First-principles data

formula, system, method, remark, result
wurtzite AlN co-doped with Ca (16.7% of cation sites) and Ti (16.7% of cation sites), "(0001) film, equibiaxial strain -1%, one SQS realization (Al32Ca8Ti8N48), single polarization domain", DFT-PBEsol, not checked against measurements, "piezoelectric constant e33 1.41 C/m2; piezoelectric constant e31 -0.67 C/m2; piezoelectric constant e15 -0.37 C/m2; piezoelectric modulus e31,f of a laterally clamped film -1.35 C/m2"
a-TiO2 with a surface OH coverage of 4.1 per nm², "reaction Ru(tmm)(CO)3 → Ru(tmm)(CO)2* + CO (Ru(tmm)(CO)3 = tricarbonyl(trimethylenemethane)ruthenium) at a full inhibitor layer of acetylacetone (enol) (bound by Hacac + OH* → C5H7O2* + H2O; 2.0 per nm²), 1.46 nm² supercell", r2SCAN+rVV10, an unconfirmed saddle; one patch of a glass that a learned potential made, reacting Ru···O separation at the transition state 2.66 Å; reacting Ru···C separation at the transition state 2.77 Å
"lone Ru adatom on the Ag-alloyed Co(0001) surface, with Ag in 25% of top-layer sites", -, RPBE, the same calculation in r2SCAN+rVV10 missed its lab check on metal adatoms; the added element's arrangement is assumed, energy of adsorption from the free atom (negative for stable adsorption) -4.619 eV
neon–zinc neutral-atom pair in isolation, "μ < 0 if Zn is δ−, lowest-energy electronic solution found", scalar-relativistic r2SCAN, -, net electric dipole at a pair distance of 1 Å -4.48 D; net electric dipole at a pair distance of 1.1 Å -4.42 D; net electric dipole at a pair distance of 1.2 Å -4.22 D; net electric dipole at a pair distance of 1.3 Å -3.95 D; net electric dipole at a pair distance of 1.4 Å -3.66 D; net electric dipole at a pair distance of 1.5 Å -3.35 D
amorphous In-Ga oxide (In:Ga = 2:1), "In atom (neighbours O at 2.14, 2.15, 2.17, 2.19 and 2.21 Å; nearest metal Ga at 3.31 Å; 4.74 Å from the defect) at an O vacancy (charge +1; the missing O was bonded to 3 In; nearest metals In at 1.9 Å, In at 2.1 Å, In at 2.3 Å, In at 3.4 Å and In at 3.4 Å)", DFT-r2SCAN, a learned potential made the glass; this form is never the stable one in HSE06, s contribution to the local spin moment in the PAW sphere 0.006 electrons; np↑ − np↓ within the atomic PAW sphere 0.003 electrons; local d spin magnetization in the PAW sphere 0.001 electrons
gaseous SnH(CF3)⁺, "doublet, cation of: hydrido(trifluoromethyl)tin", ωB97X-D3(BJ), -, zero-point energy EZP 0.508 eV; lowest harmonic wavenumber ν̃_min 99 cm⁻¹; highest ν_harm 1885 cm⁻¹
GeH2(CO)⁺ → H⁺ + GeH(CO) in the gas phase, -, ωB97M-V//ωB97X-D3(BJ), not checked against measurements, energy change on dissociation at 0 K 7.68 eV
a-In–Ga–Zn–O with cation ratio In:Ga:Zn = 1:3:2, "O atom (bonded to 2 Ga and 2 Zn at 1.89 to 2.12 Å), defect-free quenched configuration #3", DFT-r2SCAN, such values missed their lab check; a learned potential made the glass, ¹⁷O quadrupolar coupling constant C_Q -3.68 MHz; EFG tensor asymmetry 0.76